Relaxed structures from a DFT study of these cases:
- a Si dangling bond (backed by two Si and one Ge, a centre of the Pb family) with added OH near the interface of SiO2 on Si0.75Ge0.25(001) strained to Si
- a Si dangling bond (backed by two Si and one Ge, a centre of the Pb family) near the interface of SiO2 on Si0.75Ge0.25(001) strained to Si

They can include metastable forms and reference structures, such as a clean host or a free molecule. Learned potentials proposed many of the starting structures, and made any amorphous part.

A periodic cell (Ge20H6O70Si113), relaxed in r2SCAN:
209
Lattice="10.8886 0 0 0 10.8886 0 0.5327 0.1803 30.2467" pbc="T T T"
O 8.334 2.709 0.25
O 2.823 8.197 0.156
Si 4.414 4.112 0.638
Si 1.666 7.1 0.598
Si 3.943 9.319 0.632
Si 1.29 1.28 0.712
Si 9.151 9.103 0.747
Si 7.257 1.565 0.764
Si 9.45 3.778 0.837
Si 7.461 7.377 0.758
Si 2.822 5.413 1.845
Si 5.589 8.203 1.941
Si 2.834 0.04 1.972
Si 8.329 5.524 1.966
Si 0.104 8.202 1.967
Si 5.691 2.768 2.056
Si 8.299 10.849 2.095
Si 0.054 2.607 2.179
Si 4.222 1.403 3.326
Si 1.509 4.071 3.316
Si 4.212 6.775 3.257
Si 1.477 9.554 3.343
Si 7.008 4.151 3.397
Si 9.707 6.805 3.374
Si 6.859 9.55 3.406
Si 9.62 1.277 3.519
Si 2.883 2.761 4.709
Ge 5.541 5.447 4.742
Si 2.878 8.171 4.65
Si 8.304 8.187 4.708
Si 8.318 2.756 4.778
Ge 0.147 5.41 4.757
Ge 0.131 10.82 4.841
Ge 5.516 10.91 4.787
Ge 1.526 1.396 6.149
Ge 1.543 6.834 6.126
Ge 6.951 6.84 6.143
Si 4.161 9.498 6.137
Ge 6.937 1.41 6.173
Si 4.197 4.079 6.154
Si 9.669 4.059 6.176
Si 9.616 9.477 6.189
Si 5.553 2.756 7.546
Si 2.874 5.447 7.538
Si 8.31 5.429 7.518
Si 5.55 8.193 7.526
Si 11.011 8.153 7.528
Si 2.852 10.872 7.527
Si 8.298 10.886 7.544
Si 11.02 2.726 7.555
Si 4.192 1.378 8.868
Si 9.642 1.371 8.914
Si 1.517 4.071 8.891
Si 6.954 4.083 8.896
Si 4.21 6.83 8.907
Si 9.658 6.791 8.878
Si 1.483 9.515 8.883
Si 6.921 9.535 8.893
Si 8.301 8.162 10.216
Si 2.884 2.735 10.263
Si 8.301 2.745 10.291
Ge 5.577 5.435 10.287
Ge 11.008 5.406 10.27
Si 2.855 8.203 10.27
Ge 5.531 10.91 10.271
Ge 11 10.861 10.29
Si 9.602 9.475 11.64
Ge 1.537 1.37 11.677
Ge 6.896 1.414 11.71
Si 4.22 4.059 11.685
Si 9.657 4.065 11.699
Ge 1.519 6.798 11.67
Ge 6.98 6.831 11.69
Si 4.168 9.568 11.683
Si 11.042 2.722 13.041
Si 10.943 8.114 13.006
Si 5.562 8.236 12.992
Si 8.235 10.821 12.99
Si 2.918 5.43 13.053
Si 8.335 5.431 13.092
Si 2.861 10.907 13.137
Si 5.526 2.774 13.164
Si 9.616 1.295 14.254
Si 1.426 9.437 14.325
Si 1.555 4.066 14.394
Si 4.278 6.875 14.358
Si 6.88 9.529 14.427
Si 6.966 4.133 14.491
Si 9.648 6.808 14.485
Si 4.179 1.411 14.58
Si 10.888 10.748 15.598
Si 8.347 2.643 15.688
Si 2.82 8.142 15.688
Ge 11.092 5.425 15.799
Ge 5.769 5.733 15.84
Si 8.267 8.212 15.796
Si 3.01 2.987 15.944
Ge 5.567 10.889 15.921
O 1.057 0.864 16.379
Si 10.028 3.655 16.943
Si 4.206 4.603 17.085
Si 1.816 6.575 17.116
Si 3.963 9.558 17.131
Si 9.402 9.746 17.093
Si 7.283 1.153 17.151
Si 0.749 2.065 17.449
O 2.259 2.675 17.432
Ge 6.953 7.163 17.495
H 2.237 10.923 17.485
O 8.362 10.902 17.647
O 3.028 5.608 17.651
O 2.925 10.482 18.008
H 9.621 4.019 18.311
O 5.017 3.978 18.351
O 1.099 7.213 18.429
O 9.985 8.963 18.412
O 6.8 2.01 18.455
Si 5.369 8.539 18.637
O 11.141 1.29 18.776
Si 6.315 3.405 19.116
O 7.546 4.47 19.162
O 9.594 6.417 19.203
Si 10.633 7.676 19.169
Si 8.013 6.023 19.387
O 5.939 9.851 19.471
O 4.809 7.503 19.791
Si 10.892 1.273 20.369
O 5.835 3.119 20.615
O 9.304 1.208 20.739
O 11.046 8.152 20.657
O 0.649 2.631 20.924
O 4.638 0.801 21.027
O 7.736 6.338 20.97
Si 5.627 10.42 20.963
O 0.676 10.804 20.956
O 3.246 2.988 21.25
Si 4.578 7.671 21.392
Si 4.703 2.356 21.474
O 1.58 4.986 21.646
Si 10.925 9.46 21.6
O 7.022 10.909 21.593
O 3.048 7.272 21.723
Si 1.773 3.367 21.811
O 4.925 9.207 21.789
O 9.34 9.722 21.849
Si 8.58 0.263 21.852
O 5.531 6.691 22.244
Si 7.029 6.12 22.419
Si 2.329 6.09 22.56
O 7.002 4.559 22.873
O 5.203 2.547 23.006
O 0.776 9.191 23.002
O 8.743 0.959 23.293
O 1.52 2.843 23.315
O 3.468 5.259 23.355
O 7.745 6.973 23.596
O 1.343 6.723 23.665
Si 6.208 3.512 23.835
H 1.987 3.245 24.055
Si 0.675 8.098 24.184
O 10.035 7.783 24.523
Si 8.088 1.212 24.74
O 7.206 2.568 24.684
O 5.35 4.384 24.899
Si 3.923 5.13 24.89
Si 8.599 7.233 24.945
O 7.181 10.807 25.156
O 2.758 4.205 25.549
O 1.396 8.664 25.495
O 4.035 6.583 25.573
O 9.315 1.442 25.767
O 8.742 5.824 25.75
O 7.948 8.367 25.911
O 5.431 8.838 25.956
H 2.856 10.633 26.125
Si 6.879 9.561 26.157
O 0.758 2.697 26.393
Si 4.537 7.672 26.663
Si 2.158 9.465 26.672
Si 2.035 3.574 26.849
Si 10.156 2.246 26.881
O 9.36 3.622 27.225
Si 8.973 5.201 27.227
O 3.246 8.415 27.302
O 3.114 2.626 27.586
O 5.284 4.166 27.656
O 6.927 10.188 27.657
O 1.628 4.798 27.813
O 5.397 6.847 27.772
O 1.086 9.973 27.777
O 10.181 6.044 27.936
O 5.375 1.459 27.969
O 10.351 1.208 28.118
O 7.601 5.374 28.056
Si 4.569 2.83 28.254
Si 6.019 5.458 28.333
Si 6.156 0.245 28.721
Si 0.582 5.545 28.789
Si 11.023 10.781 28.804
O 9.916 9.759 29.415
O 1.385 6.748 29.511
O 5.102 10.211 29.539
H 7.711 7.326 29.569
O 7.224 0.947 29.702
O 4.426 3.122 29.843
O 10.925 4.466 29.853
O 5.77 5.372 29.94
H 2.347 2.411 29.976
O 0.969 0.346 30.109

A periodic cell (Ge20H6O70Si113), relaxed in r2SCAN:
209
Lattice="10.8886 0 0 0 10.8886 0 0.5327 0.1803 30.2467" pbc="T T T"
O 2.827 8.204 0.145
O 8.344 2.716 0.24
Si 4.403 4.118 0.635
Si 1.666 7.11 0.586
Si 3.951 9.323 0.621
Si 1.294 1.287 0.7
Si 9.159 9.107 0.745
Si 7.266 1.571 0.752
Si 9.455 3.786 0.834
Si 7.464 7.388 0.754
Si 2.818 5.424 1.841
Si 5.594 8.213 1.939
Si 2.845 0.054 1.957
Si 5.699 2.782 2.043
Si 8.335 5.536 1.96
Si 0.112 8.216 1.964
Si 8.308 10.861 2.088
Si 0.061 2.615 2.172
Si 4.23 1.42 3.314
Si 1.509 4.084 3.313
Si 4.214 6.787 3.252
Si 1.487 9.575 3.336
Si 7.011 4.167 3.389
Si 9.712 6.822 3.368
Si 6.865 9.566 3.4
Si 9.626 1.292 3.515
Si 2.887 8.192 4.644
Si 2.892 2.779 4.7
Ge 5.548 5.466 4.739
Si 8.313 8.208 4.703
Ge 5.524 0.043 4.778
Si 8.325 2.777 4.77
Ge 0.153 5.432 4.751
Ge 0.145 10.845 4.84
Si 4.201 4.099 6.149
Ge 1.547 6.859 6.118
Ge 6.959 6.864 6.14
Si 4.17 9.524 6.13
Ge 1.54 1.427 6.153
Ge 6.943 1.434 6.165
Si 9.672 4.087 6.167
Si 9.626 9.502 6.183
Si 0.141 2.771 7.549
Si 5.562 2.781 7.54
Si 2.881 5.475 7.529
Si 8.322 5.459 7.517
Si 0.132 8.18 7.524
Si 5.562 8.226 7.521
Si 2.867 10.897 7.528
Si 8.309 10.917 7.535
Si 4.208 1.404 8.871
Si 9.658 1.408 8.897
Si 1.514 4.124 8.896
Si 6.963 4.11 8.886
Si 9.668 6.827 8.881
Si 4.215 6.862 8.894
Si 1.494 9.541 8.882
Si 6.936 9.569 8.889
Si 2.88 2.767 10.24
Si 8.319 8.205 10.218
Si 8.322 2.78 10.274
Ge 5.587 5.474 10.267
Ge 11.025 5.476 10.302
Si 2.868 8.228 10.271
Ge 5.557 10.941 10.282
Ge 11.011 10.901 10.276
Si 4.211 4.102 11.64
Si 9.62 9.53 11.642
Ge 1.546 1.403 11.667
Ge 6.947 1.442 11.708
Si 9.659 4.108 11.691
Ge 1.526 6.882 11.729
Ge 6.982 6.874 11.674
Si 4.183 9.588 11.679
Si 11.039 2.751 13.021
Si 5.574 8.264 13.003
Si 8.279 10.857 13.027
Si 5.538 2.82 13.081
Si 2.931 5.452 13.051
Si 8.34 5.491 13.073
Si 10.982 8.271 13.072
Si 2.885 10.94 13.119
Si 9.671 1.33 14.299
Si 1.567 4.064 14.371
Si 6.921 4.184 14.418
Si 4.275 6.901 14.363
Si 9.659 6.893 14.444
Si 6.9 9.547 14.447
Si 4.242 1.437 14.493
Si 1.454 9.611 14.463
Si 8.268 2.673 15.574
Ge 11.103 5.481 15.691
Si 2.813 8.155 15.701
Si 8.275 8.223 15.834
Si 10.96 10.967 15.813
Si 2.987 2.877 15.875
Ge 5.715 5.702 15.856
Ge 5.561 10.919 15.916
Si 9.747 3.939 16.791
Si 7.282 1.2 17.124
Si 4.133 4.535 17.087
Si 1.775 6.574 17.102
Si 3.981 9.546 17.122
Si 9.408 9.783 17.117
O 2.264 2.13 17.176
Si 0.756 1.586 17.452
Ge 6.959 7.112 17.508
O 10.688 2.89 17.617
O 2.937 5.535 17.628
O 8.361 10.955 17.634
H 8.967 4.746 17.717
O 2.786 10.373 17.914
O 6.802 2.059 18.425
O 4.967 3.972 18.373
O 1.06 7.216 18.412
O 9.955 8.984 18.45
Si 5.37 8.493 18.624
H 3.018 10.967 18.634
O 0.575 0.863 18.889
Si 6.272 3.407 19.145
Si 10.627 7.703 19.2
O 7.479 4.478 19.318
O 9.588 6.449 19.292
Si 8.012 6.024 19.451
O 5.948 9.791 19.479
O 4.741 7.478 19.766
Si 10.989 1.118 20.408
O 5.774 3.039 20.617
O 9.375 1.029 20.669
O 11.104 8.17 20.674
O 0.631 2.562 20.873
O 4.654 0.702 21.043
O 7.746 6.38 21.03
Si 5.664 10.331 20.985
O 0.764 10.771 21.23
O 3.21 2.841 21.288
Si 4.543 7.605 21.375
Si 4.686 2.259 21.504
O 1.603 4.911 21.6
O 7.068 10.813 21.592
O 3.015 7.222 21.74
Si 10.976 9.388 21.731
Si 8.629 0.181 21.847
Si 1.734 3.29 21.792
O 4.951 9.12 21.803
O 9.386 9.643 21.966
O 5.476 6.58 22.192
Si 6.986 6.075 22.433
Si 2.332 5.998 22.551
O 6.992 4.501 22.848
O 5.213 2.463 23.023
O 0.813 9.036 23.119
O 8.762 0.977 23.241
O 1.424 2.816 23.303
O 3.486 5.169 23.327
O 1.345 6.558 23.696
O 7.598 6.926 23.669
Si 6.216 3.456 23.83
H 1.894 3.215 24.043
Si 0.64 7.9 24.247
O 9.981 7.579 24.449
Si 8.13 1.189 24.707
O 7.229 2.533 24.682
O 5.359 4.329 24.892
Si 3.941 5.09 24.868
Si 8.535 7.153 24.965
O 7.245 10.769 25.122
O 4.079 6.562 25.514
O 2.767 4.202 25.552
O 1.264 8.399 25.637
O 9.363 1.422 25.726
O 8.649 5.753 25.785
O 7.993 8.345 25.931
O 5.473 8.819 25.921
H 2.717 10.459 25.923
Si 6.918 9.543 26.142
O 0.771 2.702 26.391
Si 4.579 7.646 26.614
Si 2.112 9.337 26.649
Si 10.177 2.217 26.866
Si 2.05 3.572 26.853
O 9.356 3.571 27.238
Si 8.962 5.147 27.252
O 3.288 8.379 27.265
O 3.125 2.613 27.582
O 6.942 10.192 27.634
O 5.297 4.152 27.654
O 5.449 6.824 27.718
O 1.655 4.792 27.826
O 1.135 9.932 27.796
O 10.191 6.008 27.903
O 5.384 1.45 27.967
O 10.381 1.164 28.085
O 7.622 5.319 28.133
Si 4.578 2.82 28.253
Si 6.031 5.441 28.335
Si 6.174 0.238 28.71
Si 0.591 5.543 28.779
Si 11.052 10.752 28.797
O 9.935 9.742 29.409
O 1.378 6.762 29.498
O 5.126 10.198 29.527
H 7.711 7.341 29.565
O 7.241 0.944 29.691
O 4.43 3.118 29.842
O 10.932 4.476 29.852
O 5.731 5.394 29.934
H 2.336 2.419 29.957
O 0.98 0.342 30.104

A periodic cell (Ge20H6O70Si113), relaxed in r2SCAN:
209
Lattice="10.8886 0 0 0 10.8886 0 0.5327 0.1803 30.2467" pbc="T T T"
O 8.333 2.71 0.245
O 2.821 8.197 0.153
Si 4.41 4.116 0.632
Si 1.664 7.101 0.595
Si 3.942 9.319 0.629
Si 1.288 1.279 0.707
Si 9.149 9.104 0.744
Si 7.255 1.566 0.757
Si 9.449 3.778 0.834
Si 7.458 7.378 0.756
Si 2.819 5.415 1.844
Si 5.587 8.203 1.94
Si 2.832 0.04 1.969
Si 5.688 2.77 2.049
Si 8.327 5.524 1.964
Si 0.102 8.203 1.963
Si 8.295 10.85 2.091
Si 0.052 2.606 2.175
Si 4.22 1.405 3.322
Si 1.506 4.071 3.315
Si 4.209 6.776 3.257
Si 1.475 9.554 3.341
Si 7.005 4.151 3.394
Si 9.705 6.807 3.373
Si 6.857 9.552 3.405
Si 9.616 1.278 3.516
Si 2.881 2.761 4.708
Ge 5.538 5.447 4.741
Si 2.875 8.173 4.651
Si 8.302 8.188 4.707
Si 8.315 2.757 4.777
Ge 0.145 5.412 4.756
Ge 0.127 10.821 4.838
Ge 5.513 10.912 4.786
Ge 1.522 1.397 6.147
Ge 1.54 6.835 6.127
Ge 6.949 6.841 6.142
Si 4.158 9.502 6.138
Ge 6.934 1.411 6.174
Si 4.195 4.08 6.154
Si 9.666 4.061 6.176
Si 9.614 9.478 6.189
Si 5.551 2.758 7.548
Si 2.873 5.448 7.539
Si 8.307 5.431 7.519
Si 5.548 8.195 7.525
Si 11.007 8.154 7.53
Si 2.846 10.875 7.528
Si 8.296 10.887 7.544
Si 11.02 2.728 7.555
Si 4.184 1.384 8.869
Si 9.642 1.373 8.913
Si 1.517 4.072 8.894
Si 6.952 4.085 8.898
Si 4.208 6.832 8.908
Si 9.654 6.792 8.881
Si 1.481 9.515 8.887
Si 6.919 9.537 8.893
Si 8.298 8.165 10.22
Si 2.885 2.743 10.273
Si 8.302 2.748 10.291
Ge 5.575 5.44 10.29
Ge 11.006 5.405 10.273
Si 2.853 8.2 10.275
Ge 5.521 10.909 10.264
Ge 10.999 10.864 10.293
Si 9.6 9.479 11.643
Ge 1.536 1.374 11.682
Ge 6.885 1.417 11.694
Si 4.22 4.074 11.7
Si 9.658 4.064 11.706
Ge 1.516 6.793 11.677
Ge 6.977 6.833 11.697
Si 4.165 9.568 11.684
Si 10.945 8.115 13.007
Si 5.555 8.235 12.999
Si 8.214 10.824 12.974
Si 11.037 2.716 13.052
Si 2.913 5.436 13.081
Si 8.336 5.434 13.096
Si 2.86 10.906 13.138
Si 5.541 2.784 13.162
Si 9.589 1.286 14.24
Si 1.425 9.436 14.328
Si 1.551 4.056 14.417
Si 4.268 6.898 14.388
Si 6.881 9.526 14.425
Si 6.98 4.135 14.505
Si 9.649 6.812 14.488
Si 4.192 1.417 14.562
Si 10.877 10.753 15.575
Si 8.384 2.659 15.707
Si 2.821 8.19 15.729
Ge 11.1 5.441 15.808
Ge 5.768 5.735 15.845
Si 8.276 8.221 15.801
Si 3.026 2.965 15.948
Ge 5.59 10.911 15.91
O 1.014 0.949 16.252
Si 10.075 3.666 16.979
Si 4.205 4.599 17.089
Si 1.823 6.591 17.127
Si 9.419 9.757 17.1
Si 7.305 1.167 17.153
Si 3.982 9.635 17.152
Si 0.776 2.032 17.432
O 2.337 2.546 17.459
Ge 6.957 7.164 17.493
O 3.02 5.598 17.652
O 8.371 10.907 17.654
H 2.985 0.663 17.897
O 3.018 10.602 18.074
H 9.641 4.023 18.339
O 5.015 3.974 18.357
O 1.107 7.212 18.448
O 9.991 8.964 18.418
O 6.8 2.01 18.457
Si 5.376 8.548 18.626
O 11.148 1.231 18.739
Si 6.321 3.409 19.117
O 7.55 4.474 19.155
O 9.597 6.421 19.206
Si 10.636 7.678 19.177
Si 8.016 6.026 19.385
O 5.967 9.847 19.469
O 4.801 7.515 19.776
Si 10.904 1.257 20.336
O 5.848 3.123 20.618
O 9.318 1.207 20.723
O 11.044 8.151 20.668
O 0.673 2.626 20.857
O 4.649 0.804 21.008
O 7.737 6.335 20.969
Si 5.64 10.421 20.955
O 0.688 10.802 20.954
O 3.257 2.987 21.231
Si 4.576 7.677 21.378
Si 4.712 2.355 21.467
O 1.587 4.985 21.614
Si 10.931 9.463 21.606
O 7.03 10.918 21.59
O 3.047 7.277 21.713
Si 8.589 0.275 21.845
Si 1.775 3.365 21.771
O 4.932 9.211 21.78
O 9.348 9.733 21.856
O 5.526 6.689 22.228
Si 7.023 6.12 22.415
Si 2.326 6.089 22.539
O 6.995 4.559 22.871
O 5.201 2.542 23.003
O 0.782 9.195 23.008
O 8.745 0.981 23.283
O 1.499 2.837 23.271
O 3.462 5.258 23.341
O 1.332 6.715 23.642
O 7.73 6.973 23.596
Si 6.202 3.512 23.833
H 1.954 3.239 24.019
Si 0.67 8.087 24.176
O 10.028 7.776 24.505
Si 8.087 1.216 24.732
O 7.2 2.57 24.685
O 5.339 4.384 24.892
Si 3.913 5.131 24.877
Si 8.593 7.231 24.94
O 7.185 10.806 25.141
O 2.746 4.208 25.536
O 1.387 8.634 25.499
O 4.028 6.585 25.56
O 8.737 5.824 25.747
O 9.312 1.443 25.763
O 7.95 8.37 25.907
O 5.433 8.836 25.943
Si 6.878 9.563 26.146
H 2.836 10.621 26.098
O 0.755 2.697 26.383
Si 4.536 7.672 26.65
Si 2.15 9.455 26.662
Si 2.03 3.577 26.839
Si 10.153 2.246 26.876
O 9.359 3.623 27.222
Si 8.971 5.201 27.224
O 3.249 8.418 27.294
O 3.111 2.63 27.575
O 5.284 4.164 27.649
O 6.922 10.193 27.646
O 1.623 4.799 27.805
O 5.397 6.845 27.757
O 1.083 9.968 27.77
O 10.178 6.045 27.934
O 5.367 1.458 27.967
O 10.352 1.206 28.111
O 7.599 5.374 28.054
Si 4.564 2.832 28.248
Si 6.017 5.458 28.326
Si 6.153 0.245 28.716
Si 0.581 5.545 28.785
Si 11.023 10.779 28.798
O 9.914 9.76 29.412
O 1.385 6.747 29.506
O 5.104 10.209 29.536
H 7.707 7.327 29.568
O 7.223 0.949 29.694
O 4.42 3.127 29.837
O 10.925 4.467 29.85
O 5.763 5.376 29.933
H 2.345 2.411 29.973
O 0.971 0.344 30.101

A periodic cell (Ge20H6O70Si113), relaxed in r2SCAN:
209
Lattice="10.8886 0 0 0 10.8886 0 0.5327 0.1803 30.2467" pbc="T T T"
O 2.81 8.209 0.141
O 8.328 2.718 0.24
Si 4.388 4.127 0.64
Si 1.65 7.115 0.586
Si 3.937 9.329 0.616
Si 1.276 1.3 0.708
Si 9.14 9.114 0.747
Si 7.249 1.575 0.754
Si 9.438 3.792 0.831
Si 7.447 7.392 0.76
Si 2.801 5.431 1.847
Si 5.575 8.219 1.942
Si 2.827 0.055 1.957
Si 5.68 2.783 2.044
Si 8.318 5.538 1.963
Si 0.094 8.216 1.963
Si 8.289 10.864 2.092
Si 0.044 2.628 2.177
Si 4.212 1.42 3.319
Si 1.494 4.09 3.324
Si 4.197 6.793 3.258
Si 1.469 9.571 3.335
Si 6.994 4.165 3.392
Si 9.695 6.821 3.374
Si 6.847 9.569 3.407
Si 9.61 1.296 3.518
Si 2.874 2.777 4.708
Ge 5.53 5.465 4.741
Si 2.865 8.193 4.653
Si 8.293 8.206 4.709
Ge 5.504 0.043 4.788
Si 8.306 2.775 4.779
Ge 0.133 5.431 4.764
Ge 0.125 10.838 4.837
Ge 1.529 6.858 6.132
Ge 6.94 6.859 6.145
Si 4.149 9.523 6.141
Ge 1.521 1.411 6.151
Ge 6.924 1.432 6.177
Si 4.186 4.099 6.156
Si 9.655 4.08 6.182
Si 9.606 9.499 6.189
Si 2.863 5.468 7.54
Si 8.298 5.453 7.528
Si 5.538 8.216 7.526
Si 10.998 8.179 7.536
Si 2.847 10.896 7.544
Si 8.288 10.909 7.546
Si 11.012 2.741 7.55
Si 5.545 2.783 7.554
Si 4.188 1.412 8.887
Si 9.635 1.394 8.916
Si 1.504 4.087 8.887
Si 6.943 4.109 8.909
Si 9.643 6.819 8.89
Si 4.198 6.854 8.909
Si 1.471 9.539 8.896
Si 6.907 9.559 8.893
Si 8.28 8.193 10.228
Si 2.873 2.773 10.277
Si 8.304 2.774 10.296
Ge 10.994 5.416 10.266
Ge 5.563 5.468 10.299
Si 2.842 8.217 10.281
Ge 5.536 10.941 10.285
Ge 10.986 10.887 10.303
Ge 1.518 1.409 11.686
Ge 6.925 1.434 11.722
Si 4.208 4.104 11.707
Si 9.646 4.097 11.719
Ge 1.512 6.787 11.671
Ge 6.966 6.859 11.711
Si 9.587 9.497 11.655
Si 4.156 9.598 11.679
Si 10.903 8.076 12.978
Si 5.547 8.282 13.004
Si 8.282 10.877 13.044
Si 5.551 2.814 13.14
Si 11.041 2.768 13.067
Si 2.895 5.452 13.112
Si 8.317 5.462 13.119
Si 2.834 10.923 13.127
Si 9.641 1.384 14.339
Si 1.351 9.435 14.255
Si 4.243 6.962 14.394
Si 6.876 9.57 14.434
Si 4.181 1.462 14.514
Si 1.509 4.099 14.472
Si 6.961 4.151 14.52
Si 9.642 6.814 14.532
Si 10.906 10.763 15.603
Si 2.712 8.214 15.72
Si 8.424 2.77 15.768
Ge 5.742 5.777 15.821
Si 8.262 8.26 15.811
Ge 5.576 0.106 15.902
Si 3.04 2.997 15.918
Ge 10.993 5.368 15.908
O 1.384 0.46 16.348
Si 10.295 3.377 17.021
Si 7.326 1.23 17.138
Si 4.189 4.646 17.071
Si 1.756 6.573 17.123
Si 3.965 9.649 17.074
Si 9.403 9.796 17.111
O 2.589 2.419 17.465
Ge 6.931 7.182 17.481
Si 1.74 1.101 17.744
O 2.996 5.626 17.653
O 8.352 10.941 17.666
O 2.984 10.803 18.204
O 5.018 4.036 18.34
H 9.786 3.83 18.354
O 9.999 9.022 18.442
O 6.764 2.026 18.456
O 1.108 7.262 18.458
Si 5.331 8.555 18.595
O 0.626 1.002 18.876
H 3.496 0.149 19
Si 6.319 3.446 19.086
O 7.564 4.489 19.132
O 9.587 6.465 19.191
Si 10.632 7.715 19.181
Si 8.018 6.04 19.369
O 5.911 9.869 19.427
O 4.718 7.565 19.76
Si 11.018 1.179 20.414
O 9.407 1.107 20.646
O 5.84 3.16 20.594
O 11.052 8.163 20.684
O 4.656 0.809 20.918
O 0.679 2.6 20.902
Si 5.666 10.424 20.929
O 7.75 6.329 20.966
O 3.255 2.953 21.213
O 0.761 10.774 21.168
Si 4.728 2.363 21.434
Si 4.56 7.698 21.372
O 7.066 10.928 21.52
O 1.621 4.981 21.616
Si 10.94 9.411 21.702
Si 8.627 0.257 21.807
Si 1.792 3.362 21.787
O 3.04 7.304 21.758
O 4.949 9.233 21.771
O 9.354 9.703 21.909
O 5.524 6.697 22.178
Si 7.012 6.114 22.397
Si 2.357 6.072 22.559
O 6.968 4.554 22.854
O 5.226 2.498 22.969
O 0.761 9.091 23.103
O 8.755 1.019 23.218
O 1.543 2.845 23.292
O 3.516 5.239 23.326
O 7.684 6.96 23.605
O 1.374 6.633 23.703
Si 6.206 3.486 23.817
H 1.969 3.273 24.043
Si 0.656 7.969 24.254
O 10.018 7.608 24.521
Si 8.119 1.212 24.688
O 7.219 2.556 24.659
O 5.335 4.322 24.894
Si 3.935 5.116 24.875
Si 8.548 7.178 24.956
O 7.231 10.79 25.094
O 2.739 4.229 25.528
O 4.079 6.573 25.544
O 1.32 8.51 25.604
O 9.352 1.437 25.707
O 8.619 5.775 25.775
O 7.972 8.37 25.901
O 5.457 8.84 25.916
H 2.778 10.54 26.019
Si 6.902 9.569 26.124
O 0.759 2.713 26.378
Si 4.577 7.668 26.634
Si 2.14 9.397 26.68
Si 2.034 3.589 26.838
Si 10.163 2.231 26.854
O 9.341 3.587 27.214
Si 8.947 5.163 27.241
O 3.288 8.401 27.288
O 3.12 2.638 27.557
O 6.927 10.222 27.613
O 5.285 4.178 27.653
O 5.456 6.852 27.734
O 1.636 4.805 27.814
O 1.127 9.954 27.813
O 10.18 6.021 27.887
O 5.369 1.47 27.969
O 10.36 1.174 28.071
O 7.615 5.328 28.133
Si 4.565 2.843 28.249
Si 6.025 5.459 28.345
Si 6.158 0.253 28.706
Si 0.574 5.552 28.774
Si 11.028 10.771 28.804
O 9.914 9.754 29.409
O 1.364 6.764 29.495
O 5.114 10.202 29.517
H 7.694 7.347 29.57
O 7.228 0.95 29.688
O 4.405 3.141 29.834
O 10.905 4.481 29.838
O 5.724 5.403 29.941
H 2.323 2.424 29.959
O 0.941 0.369 30.114
